[r²SCAN] Cs6Cu12ScTi2Mo2ReTe8Se12S4 (space group Pm): bulk modulus = 19 GPa
[r²SCAN] NpCoC (space group P4_2/mmc): bulk modulus = 114 GPa
[r²SCAN] Ba4TcO6 (space group R-3c): bulk modulus = 85 GPa
[r²SCAN] OsSeS (space group P2_13): bulk modulus = 188 GPa
[r²SCAN] Zr19C16As4 (space group C2/m): bulk modulus = 193 GPa
[r2SCAN+rVV10] Al2Ge2TeO10 (space group P4_2/mnm): bulk modulus = 245 GPa
[r²SCAN] GaZr4P2Te4 (space group Pmma): bulk modulus = 45 GPa
[r²SCAN] Pd4B (space group Fdd2): bulk modulus = 175 GPa
[r2SCAN+rVV10] MgZn3 (space group P63/mmc): bulk modulus = 73 GPa
[r²SCAN] Au2Al3Pb (space group P-3m1): bulk modulus = 69 GPa
[r2SCAN+rVV10] Tl2LaCl5 (space group Pnma): bulk modulus = 26 GPa
[r2SCAN+rVV10] CsH (space group Pm-3m): bulk modulus = 16 GPa [experiment: bulk modulus = 14.2 GPa (8-coordinate, high-pressure phase)]
[r2SCAN+rVV10] CsCuTiSeS2 (space group Cmcm): bulk modulus = 45 GPa
[r2SCAN+rVV10] NaLa2Sb3SeI (space group C2/m): bulk modulus = 48 GPa
[r²SCAN] Ca12Ga8Al3Si12AsN36 (space group P1): bulk modulus = 172 GPa
[DFT-LDA] BaLuYSn2Se (space group Pmmn): bulk modulus = 65 GPa